{"formula": "OH-terminated amorphous HfO₂ (6.7 OH nm⁻²)", "case": "reaction O-H* + Hf(NO3)4 → O-Hf(NO3)3* + HNO3 at a full inhibitor layer of bis(dimethylamino)dimethylsilane (bound by SiMe2(NMe2)2 + H* → SiC4H12N* + C2H7N; 1.7 per nm²), 1.19 nm² cell, gas at 10 Pa", "xc": "transition-state theory on r2SCAN+rVV10", "remark": "not checked against measurements; an unconfirmed saddle; one patch of a glass that a learned potential made; with estimated vibrations", "log10 of the reverse rate constant in s⁻¹ (250 °C)": 10.3, "log10 of the reaction probability per collision (250 °C)": 0.0}